Calculated properties

r2SCAN+rVV10 run on ordered Mg0.5Cd0.5GeAs2 (I-4, no. 82) finished: shear modulus μ = 30 GPa, Young's modulus of elasticity = 77 GPa
r2SCAN run on SrAs2P (C2/m, no. 12) finished: density = 4.56 g/cm3, decomposition energy ΔEd (compound minus competing phases) = 11 meV/atom, E_coh = 3.47 eV/atom, density of states at the Fermi level = 0.01 per eV per atom
PBEsol run on (20-21) LaAuCd surface (P-62m, no. 189) finished: surface energy σ = 1.01 J m-2
r2SCAN+rVV10 run on Hf3SiC (Cmcm, no. 63) finished: width of the photon-energy interval showing hyperbolic behaviour = 0.00 eV, chroma C* = 1, perceptual lightness L* = 71, a* = 1, color coordinate b* = -1, smallest principal value of ħω_p = 3.26 eV
r2SCAN run on (120) orthorhombic antiperovskite Ca3SiO surface (Pnma, no. 62) finished: surface energy σ = 1.01 J m-2
r2SCAN run on (010) ZrNbO4 surface (C2/m, no. 12) finished: surface energy σ = 0.84 J m-2
r2SCAN run on BiSc3Te2 (Immm, no. 71) finished: ω_log (r2SCAN) = 13.2 meV, defect-free London length λL with the r2SCAN functional = 57 nm, intrinsic coherence length ξ0 from r²SCAN = 834 nm, λ⟨ω²⟩ (r2SCAN) = 111 meV²
r2SCAN run on ZnScGaO4 (R3m) finished: density = 5.14 g/cm3, decomposition energy ΔEd (compound minus competing phases) = 36 meV/atom, E_coh = 5.40 eV/atom
r2SCAN run on (011) monazite-type CaSeO4 surface finished: valence band maximum below the vacuum level = 7.81 eV
r2SCAN+rVV10 run on InMo3Se3 (P63/m) finished: shear modulus μ = 25 GPa, Young's modulus of elasticity = 63 GPa
r2SCAN run on ScTiN2 (R-3m, no. 166) finished: r2SCAN pairing gap variation over the Fermi surface, with spin-orbit correction if any = 50 %, intrinsic London penetration depth from r²SCAN, with any correction for spin-orbit coupling = 41 nm, intrinsic coherence length ξ0 (r²SCAN, SOC-corrected where applicable) = 339 nm, λ⟨ω²⟩ (r2SCAN, with any SOC correction) = 1088 meV², ωln = 42.0 meV
r2SCAN run on (110) AgMgGaTe3 surface (Cc, no. 9) finished: surface energy σ = 0.36 J m-2
linear response in PBEsol run on Tc2Si (I4/mmm) finished: electron-phonon coupling strength = 0.43
r2SCAN+U run on ordered Ba0.5Sr0.5Fe2O4 (P-31m, no. 162) finished: bulk modulus = 95 GPa
r2SCAN run on HfN (P63/mmc) finished: formation enthalpy = -1.92 eV/atom; vs experiment: HfN (NaCl type, Fm-3m): formation enthalpy = -369.4 kJ/mol, or -1.914 eV/atom
r2SCAN run on HgIn4Te3 (C2/m) finished: bulk modulus = 23 GPa
r2SCAN run on Pd2AgBi (Fm-3m) finished: bulk modulus = 120 GPa
Boltzmann equation in r2SCAN run on Th2N2S (P-3m1, no. 164) finished: relative coherence contribution to the lattice thermal conductivity at 300 K (BTE, r2SCAN) = 0.00 %, max/min LTC anisotropy at 300 K (DFT-r2SCAN + BTE) = 1.93, smallest principal value of the lattice thermal conductivity tensor at 300 K from the Boltzmann transport equation with r²SCAN = 10.51 W m-1 K-1, r2SCAN average phonon linewidth-to-frequency ratio at 300 K = 0.8 %, κl,avg at T = 300 K (r²SCAN) = 17.02 W m-1 K-1
r2SCAN run on matlockite-type SrClF (P4/nmm) finished: net spin moment = 0.00 Bohr magnetons per atom
DD-r2SCANH with spin-orbit coupling run on Zn3Se2S (Cc) finished: DD-r2SCANH minimum direct gap minus fundamental gap = 0.00 eV
r2SCAN run on NbV2C (Cmcm, no. 63) finished: ρ(300 K) for 8 nm × 8 nm wire (r2SCAN, SOC-corrected where applicable) = 31.3 micro-ohm cm, τ_Drude (300 K, r2SCAN, SOC-corrected where applicable) = 18.7 fs, ρph(77 K) from Ziman's formula (r2SCAN, with any SOC correction) = 1.14 micro-ohm cm, ħω_p (r2SCAN, incl. any SOC correction) = 4.03 eV, d ln ρe-ph/dT at T = 300 K (r2SCAN, SOC-corrected where applicable) = 0.429 % per K, electrical resistivity anisotropy ratio (max/min) = 1.12
rev-vdW-DF2 run on matlockite-type BaClF (P4/nmm, no. 129) finished: net spin moment = 0.00 Bohr magnetons per atom
the study of a defect (r2SCAN+rVV10, against HSE06's band edges) run on CuAlSeS (I212121, no. 24), point defect V_Cu finished: defect formation energy for a midgap Fermi level, minimized over the allowed atomic chemical potentials = -0.37 eV
full matrix elements in PBEsol, on HSE06's bands run on ordered ZnTe0.5Se0.5 (I-42d, no. 122) finished: μe from full e–ph matrix elements = 1000 cm² V⁻¹ s⁻¹, hole mobility μh (full matrix elements) = 95 cm² V⁻¹ s⁻¹
HSE06 run on Li2Fe3F8 (P-1) finished: maximum on-site magnetic moment = 3.46 μ_B, magnetic polarization J = 0.32 T, FM stabilisation energy against the most favourable competing order = -15 meV per magnetic atom
r2SCAN run on La2Pd2O5 (P42/m) finished: calculated Eg (direct) = 1.60 eV
Boltzmann equation in r2SCAN run on CuCd2InS4 (I-42m, no. 121) finished: relative coherence contribution to the lattice thermal conductivity at 300 K (BTE, r2SCAN) = 1.67 %, max/min LTC anisotropy at 300 K (DFT-r2SCAN + BTE) = 1.01, smallest principal value of the lattice thermal conductivity tensor at 300 K from the Boltzmann transport equation with r²SCAN = 7.77 W m-1 K-1, average phonon linewidth-to-frequency ratio at 300 K from the Boltzmann transport equation with r2SCAN = 1.90 %, average lattice thermal conductivity at 300 K from the Boltzmann transport equation with r2SCAN = 7.84 W m-1 K-1, r2SCAN orientationally averaged lattice thermal conductivity κ_lat for 20 nm grains at 300 K = 1.69 W m-1 K-1
r2SCAN+U run on K4Fe3F12 (R-3m, no. 166) finished: formation enthalpy = -2.87 eV/atom
HSE06 run on LiScVO4 (Imma, no. 74) finished: calculated energy gap = 2.61 eV
r2SCAN+rVV10 run on Si(SeO4)2 (C2/c, no. 15) finished: bulk modulus = 24 GPa
r2SCAN run on VCr8 (I4/mmm) finished: bulk modulus = 118 GPa
r2SCAN+U run on Cu2Sc2O5 (Pna21, no. 33) (remark: without LO-TO splitting) finished: maximum zone-center phonon frequency (no LO-TO splitting) = 673 1/cm